With r²SCAN, we obtain for Hf2ZrNiPd3As4 (Pm, #6) a plasma frequency of 0.91 eV, a rms Fermi velocity of 2.31 ×10⁵ m/s, a resistivity times mean free path of 152 ×10⁻¹⁶ Ω m², a lowest plasma frequency of 0.65 eV, a highest plasma frequency of 1.06 eV and a resistivity times mean free path along best axis of 100 ×10⁻¹⁶ Ω m². With r²SCAN, we obtain for YbAuSi (Imm2, #44) a plasma frequency of 3.21 eV, a rms Fermi velocity of 3.86 ×10⁵ m/s, a resistivity times mean free path of 19.4 ×10⁻¹⁶ Ω m², a lowest plasma frequency of 2.81 eV, a highest plasma frequency of 3.52 eV and a resistivity times mean free path along best axis of 15.9 ×10⁻¹⁶ Ω m². With r²SCAN, we obtain for ZrNbCr4 (F-43m, #216) a plasma frequency of 4.41 eV, a rms Fermi velocity of 4.41 ×10⁵ m/s and a resistivity times mean free path of 11.5 ×10⁻¹⁶ Ω m². Calculations on LaNiSiH (P4/nmm, #129) with r²SCAN yield a plasma frequency of 4.22 eV, a rms Fermi velocity of 4.45 ×10⁵ m/s, a resistivity times mean free path of 13.1 ×10⁻¹⁶ Ω m², a lowest plasma frequency of 2.97 eV, a highest plasma frequency of 4.72 eV and a resistivity times mean free path along best axis of 10.5 ×10⁻¹⁶ Ω m². Calculations on Sr4Mg3Zn (P4/mmm) with r²SCAN yield a plasma frequency of 4.15 eV, a rms Fermi velocity of 5.39 ×10⁵ m/s, a resistivity times mean free path of 16.9 ×10⁻¹⁶ Ω m², a lowest plasma frequency of 4.15 eV, a highest plasma frequency of 4.16 eV and a resistivity times mean free path along best axis of 16.6 ×10⁻¹⁶ Ω m². Calculations on CaZnGa4 (Cmcm, #63) with r²SCAN yield a plasma frequency of 5.29 eV, a rms Fermi velocity of 8.30 ×10⁵ m/s, a resistivity times mean free path of 15.7 ×10⁻¹⁶ Ω m², a lowest plasma frequency of 4.73 eV, a highest plasma frequency of 5.96 eV and a resistivity times mean free path along best axis of 13.2 ×10⁻¹⁶ Ω m². Calculations on BaLa3Mn4O12 (Pmm2, #25) with r2SCAN+U yield a plasma frequency of 3.19 eV, a rms Fermi velocity of 7.49 ×10⁵ m/s, a resistivity times mean free path of 36.7 ×10⁻¹⁶ Ω m², a lowest plasma frequency of 3.16 eV, a highest plasma frequency of 3.23 eV and a resistivity times mean free path along best axis of 36.3 ×10⁻¹⁶ Ω m². Calculations on Pd5Zn (Cmmm, #65) with r²SCAN yield a plasma frequency of 5.15 eV, a rms Fermi velocity of 3.82 ×10⁵ m/s, a resistivity times mean free path of 9.35 ×10⁻¹⁶ Ω m², a lowest plasma frequency of 4.47 eV, a highest plasma frequency of 5.91 eV and a resistivity times mean free path along best axis of 7.25 ×10⁻¹⁶ Ω m².